Simulation summary

With r2SCAN+U, we obtain for LaNiO3 [R-3c] a states at the Fermi level per eV per atom of its element (La 5d) of 0.007, a states at the Fermi level per eV per atom of its element (La 4f) of 0.004, a states at the Fermi level per eV per atom of its element (Ni 3d) of 0.18 and a states at the Fermi level per eV per atom of its element (O 2p) of 0.15.
Calculations on Ca2NiAuN [P4/mmm] with DFT-r2SCAN yield a states at the Fermi level per eV per atom of its element (Ca 3d) of 0.34, a states at the Fermi level per eV per atom of its element (Ni 3d) of 0.49, a states at the Fermi level per eV per atom of its element (Au 5d) of 0.026 and a states at the Fermi level per eV per atom of its element (N 2p) of 0.27.
With DFT-r2SCAN, we obtain for Zr2Pt3Si4 [Cmce] a states at the Fermi level per eV per atom of its element (Zr 4d) of 0.60, a states at the Fermi level per eV per atom of its element (Pt 5d) of 0.30 and a states at the Fermi level per eV per atom of its element (Si 3p) of 0.15.
Calculations on LaNiAl3 [Pnma] with DFT-r2SCAN yield a states at the Fermi level per eV per atom of its element (La 5d) of 0.90, a states at the Fermi level per eV per atom of its element (La 4f) of 0.077, a states at the Fermi level per eV per atom of its element (Ni 3d) of 0.40 and a states at the Fermi level per eV per atom of its element (Al 3p) of 0.29.
Calculations on SrIn4Sn [P6/mmm] with DFT-r2SCAN yield a states at the Fermi level per eV per atom of its element (Sr 4d) of 0.35, a states at the Fermi level per eV per atom of its element (In 5s) of 0.069, a states at the Fermi level per eV per atom of its element (In 5p) of 0.28, a states at the Fermi level per eV per atom of its element (Sn 5s) of 0.081 and a states at the Fermi level per eV per atom of its element (Sn 5p) of 0.38.
With DFT-r2SCAN, we obtain for YPdPtZn [R3m] a states at the Fermi level per eV per atom of its element (Y 4d) of 0.64, a states at the Fermi level per eV per atom of its element (Pd 4d) of 0.13, a states at the Fermi level per eV per atom of its element (Pt 5d) of 0.17 and a states at the Fermi level per eV per atom of its element (Zn 3d) of 0.010.
With DFT-r2SCAN, we obtain for Co2Ir [Pnma] a states at the Fermi level per eV per atom of its element (Co 3d) of 0.84 and a states at the Fermi level per eV per atom of its element (Ir 5d) of 0.74.
With DFT-r2SCAN, we obtain for Hf2AgZn [P4mm] a states at the Fermi level per eV per atom of its element (Hf 5d) of 0.37, a states at the Fermi level per eV per atom of its element (Ag 4d) of 0.035 and a states at the Fermi level per eV per atom of its element (Zn 3d) of 0.006.